Computed values

Calculations on ordered Cd0.5Hg0.5S0.25Se0.75 (P3m1, #156) with M05-2X yield a calculated bandgap energy of 2.96 eV.

Calculations on ordered Na2AgBr1.5Cl1.5 (Amm2, #38) with PBEsol yield a mean high-frequency relative permittivity of 3.680 and a polarization-averaged long-wavelength refractive index of 1.918.

With MACE-MPA-0 (machine-learned potential), we obtain for AuInTe2 (I-42d, #122) a second-order elastic constant C44 of 15.94 GPa, a Poisson's ratio from the Hill-averaged bulk and shear moduli of 0.383, a speed of sound (longitudinal, polycrystalline) of 2.902 km/s, an isotropic aggregate VS of 1.265 km/s and an elastic-constant Debye temperature TD of 130.9 K.

Calculations on Nb11Ru (Immm) with HSE06 yield a formation enthalpy of -0.11 eV per atom.

With PBEsol, we obtain for ordered Al0.125In0.75Ga0.125N (P3m1, #156) a formation enthalpy of -0.18 eV per atom.

Calculations on ScTiRuFe (F-43m, #216) (with the lattice vectors of ScZrRuFe) with r2SCAN (remark: doubtful) yield an average nearest-neighbor distance ⟨dNN⟩ of 2.753 Å and an average of the 8 shortest interatomic distances from the Ti site of 2.753 Å.

With PBEsol, we obtain for SrH2CaO2BrCl (Cm, #8) a bulk modulus B0 of 31 GPa.

Calculations on Zr3Cu4Ge2 (P-62m, #189) with MS-B86bl yield a density of electronic states g(E) within roughly 0.2 eV on either side of the Fermi level of 0.358 states/eV per atom.